First-principles data

| compound | space group | system | method | remark | result |
|---|---|---|---|---|---|
| pristine Ru(0001) | - | reaction Hf(NMe2)4 → C8H23HfN4* + H* (by C-H scission; Hf(NMe2)4 = tetrakis(dimethylamido)hafnium) at a full inhibitor layer of isopropanol (bound by iPrOH → C3H7O* + ½ H2; 3.8 per nm²), 1.57 nm² cell | r2SCAN+rVV10 | an unconfirmed saddle; the inhibitors move aside, over an unknown barrier | partial charge of the reacting Ru atom at the transition state from Bader analysis 0.05 e; partial charge of the reacting C atom at the transition state from Bader analysis 0.29 e; partial charge of the reacting H atom at the transition state from Bader analysis -0.09 e |
| Mo(CO)6 on hydroxylated bixbyite Y2O3(111) with 3.1 bridging OH per nm² | - | coverage 0.52 per nm², intact | RPBE-D3//r2SCAN+rVV10 | not checked against measurements; a bond of the surface opens | E_ads (negative for stable adsorption) -0.99 eV |
| the reaction Ni(tmeda)Cl* + Al(CH3)3Cl* → Ni(tmeda)(CH3)Cl* + Al(CH3)2Cl* on Al/Ni-terminated NiAl(110) | - | tmeda: tetramethylethylenediamine | harmonic transition-state theory on optB88-vdW//rev-vdW-DF2 | the same calculation in rev-vdW-DF2 missed its lab check on barriers; the barrier may be far too high, as the path may not begin at the reactant's lowest pose; only an estimate, as no saddle converged; further bonds break past the saddle | log10(kf/s⁻¹) at 200 °C, per site at unit coverages -14.6; log10(kf/s⁻¹) at 300 °C, per site at unit coverages -9.7; log10(kf/s⁻¹) at 400 °C, per site at unit coverages -6.3 |
| amorphous ternary oxide containing gallium and zinc in a mole ratio of 1 to 1 | - | Ga atom (neighbours O at 1.81, 1.84, 1.85 and 1.86 Å; nearest metal Ga at 3.05 Å; 4.64 Å from the defect) at an O vacancy (charge +1; the missing O was bonded to 2 Ga and 1 Zn; nearest metals Zn at 1.5 Å, Ga at 1.8 Å, Ga at 3.0 Å, Ga at 3.1 Å and Ga at 3.3 Å) | DFT-r2SCAN | not checked against measurements; a learned potential made the glass; this method's Ga and In couplings were 30 to 70% too small in two measured radicals; the isotropic part lacks core polarization; this form is never the stable one in HSE06 | ⁶⁹Ga isotropic hyperfine coupling constant 25.6 MHz; principal value of A(⁶⁹Ga) with the smallest magnitude 24.2 MHz; principal ⁶⁹Ga hyperfine coupling constant of intermediate magnitude 24.6 MHz; principal ⁶⁹Ga HFCC (largest in magnitude) 28.1 MHz |
| a-HfO2 with an OH site density of 6.7 sites/nm² | - | HfCl4 adsorbed on a full inhibitor layer of butanethiol (bound by BuSH + OH* → C4H9S* + H2O; 3.3 per nm²), 1.19 nm² cell | transition-state theory on HSE06-D3(BJ)//r2SCAN+rVV10 | not checked against measurements; one patch of a glass that a learned potential made; with estimated vibrations | Ea(molecular desorption, 250 °C) in the Arrhenius rate law 1.66 eV; log10 of the molecular desorption rate constant in s⁻¹ at 150 °C -1.6; log10 of the molecular desorption rate constant in s⁻¹ at 250 °C 2.2; log10 of the molecular desorption rate constant in s⁻¹ at 350 °C 4.7 |
| α-alumina | R-3c, rhombohedral | iridium at an interstitial site, net spin 0 μB at charge +3 and 1 μB at charge +2, in a metastable form at charge +3 | HISS | the same atoms are lower as another defect; the carrier changes its orbital on the way; such barriers missed their lab check, and real ones can be far lower | activation barrier for capture of an electron at charge +3, Marcus model 0.80 eV; hole capture barrier Eb (classical, CCD, initial charge state q = +2) 1.18 eV; nonradiative hole capture barrier in the Marcus approximation, charge state +2 before capture 0.95 eV |
| gas-phase dissociative ionization e⁻ + ZrCp(NMe2)2 → ZrCp(NMe2) + NMe2⁺ + 2 e⁻ | - | - | B2GP-PLYP-D3(BJ)//ωB97X-D3(BJ) | not checked against measurements; a ground state's spin is unsure; the ion is taken intact, though it has a lower isomer | thermochemical threshold Eth(0 K) 12.75 eV |
| As2Se3 (arsenic triselenide) | C2/m, monoclinic | carbon-for-arsenic substitution, on the 4i site with 3 Se neighbours at a mean 2.47 Å | DFT-HSE06 | this method missed its lab check | highest stable charge state 1 e; lowest stable charge state -1 e |
| the gas-phase dissociation SbCl3(PH3) → SbCl3 + PH3 | - | - | r2SCAN-D4//ωB97X-D3(BJ) | not checked against measurements | bond dissociation energy (BDE) at 0 K 0.16 eV |
| SiH2Cl2 adsorbed on Ni/Si-terminated NiSi(111) | - | - | rev-vdW-DF2 | this method missed its lab check | adsorption energy (negative values indicate binding) -0.40 eV; E_form (ref. HCl(g), SiH4(g), H2(g)) -1.99 eV |
| gas-phase dissociative ionization e⁻ + SiMe(vinyl) → SiMe⁺ + C2H3 + 2 e⁻ | - | - | ωB97M-V//ωB97X-D3(BJ) | not checked against measurements | thermochemical threshold Eth(0 K) 10.49 eV |
| bare Rh(111) surface | - | C atom (bonded to H, 2 C and Ru, and to Rh of the surface) of intact adsorbed Ru(EtCp)2, coverage 1.01 per nm² | r2SCAN on r2SCAN+rVV10 geometries | partly dissociated, with a bond stretched by over 18% | ground-state q_Bader(C) -0.16 e; final-state Bader charge of C, including the core-hole charge -1.22 e; number of electrons gained by the adsorbate on core-hole formation from Bader analysis, which overestimates the charge transfer 0.82 |
| pristine W(110) | - | tetrakis(dimethylamido)hafnium adsorbed on a full inhibitor layer of chlorotrimethylsilane (bound by SiMe3Cl → SiC3H9* + Cl*; 2.0 per nm²), less one molecule per cell,, 1.48 nm² cell, gas at 10 Pa | transition-state theory on optB88-vdW//r2SCAN+rVV10 | not checked against measurements; the inhibitors move aside, over an unknown barrier; with estimated vibrations | lg θeq for molecular adsorption at 250 °C, with no reactions considered 0.0 |
| lone strontium (Sr) atom on free-standing monolayer h-BN with a six-atom vacancy (one ring) singly H-terminated at each of 6 rim atoms | - | - | rev-vdW-DF2 on r2SCAN+rVV10 geometries | the same calculation in r2SCAN+rVV10 missed its lab check | adsorption energy at the most stable site, relative to the isolated atom (positive = bound) 0.22 eV; ETS (through-sheet penetration, free atom = 0) 1.59 eV; energy at the most stable site relative to an adatom on the pristine sheet 0.00 eV; energy of the penetration transition state referenced to the adatom on the pristine sheet 1.81 eV |
| ThSi2-type BaGe2 | I41/amd | r2SCAN structure | HSE06 + Boltzmann transport with a constant mean free path | not checked against measurements | orbital MR (B ⊥ I, Bλ = 100 T nm, three-axis average) 3.6 %; orbital MR (B ⊥ I, Bλ = 1000 T nm, three-axis average) 81 %; longitudinal Lorentz-force magnetoresistance Δρ/ρ0 (three-axis mean, B × mean free path = 100 T nm) 1.8 %; longitudinal Lorentz-force magnetoresistance Δρ/ρ0 (three-axis mean, B × mean free path = 1000 T nm) 26 % |
| bare Mo(110) surface | - | surface Mo atom (bonded to 10 Mo, and to Cl of the adsorbate; 0.1 Å above the adsorbate-free surface's top heavy atom; one of 7 alike) beside the adsorbed product of the step MoCl4* → MoCl3* + Cl* (earlier: MoCl5 dissociates at its bond to Cl), coverage 0.89 per nm² | r2SCAN+rVV10 | the product may have lower forms | shortest Mo–Mo bond length 2.63 Å; d_max(Mo–Mo) 3.21 Å; molybdenum–chlorine bond distance to the adsorbate 2.64 Å |